(Lu, F) co-doped anatase TiO2 (1 Lu_Ti + 1 F_O in 16 f.u.), lowest arrangement found, stress-free by HSE06 on r2SCAN+rVV10 geometries (remark: the same calculation in r2SCAN+rVV10 missed its lab check; the rutile cell can't hold a distortion that may lower it; these methods wrongly put other TiO2 phases below rutile) => energy with the rutile phase taken as zero -88.3 meV per formula unit
anatase TiO2 with 2 Al for Ti and 1 Mo for Ti in 8 formula units, lowest arrangement found, stress-free by HSE06 on r2SCAN+rVV10 geometries (remark: the same calculation in r2SCAN+rVV10 missed its lab check; these methods wrongly put other TiO2 phases below rutile) => energy with the rutile phase taken as zero -72.3 meV per formula unit
anatase TiO2 with 2 W for Ti and 1 Ti vacancy in 16 formula units, lowest arrangement found, stress-free by PBEsol (remark: the same calculation in r2SCAN+rVV10 missed its lab check; these methods wrongly put other TiO2 phases below rutile) => energy with the rutile phase taken as zero -23.8 meV per formula unit
anatase TiO2 co-doped with 1 La substituting for Ti and 1 interstitial Li per 16 formula units, lowest arrangement found, stress-free by PBEsol (remark: the same calculation in r2SCAN+rVV10 missed its lab check; the rutile cell is partly reconstructed; the rutile cell can't hold a distortion that may lower it; these methods wrongly put other TiO2 phases below rutile) => energy with the rutile phase taken as zero -76.1 meV per formula unit
(Zn, Sb) co-doped TiO2 in the α-PbO2 structure (1 Zn and 2 Sb on Ti sites per 16 f.u.), lowest arrangement found, stress-free by LDA (remark: the same calculation in r2SCAN+rVV10 missed its lab check; the rutile cell can't hold a distortion that may lower it; these methods wrongly put other TiO2 phases below rutile; the α-PbO2-type cell's phonons weren't tested) => energy with the rutile phase taken as zero -19.8 meV per formula unit
(La, P) co-doped TiO2 in the α-PbO2 structure (1 La and 1 P on Ti sites per 16 f.u.), lowest arrangement found, stress-free by PBEsol (remark: the same calculation in r2SCAN+rVV10 missed its lab check; the rutile cell is partly reconstructed; the rutile cell can't hold a distortion that may lower it; the α-PbO2-type cell is partly reconstructed; these methods wrongly put other TiO2 phases below rutile; the α-PbO2-type cell's phonons weren't tested) => energy with the rutile phase taken as zero -49.9 meV per formula unit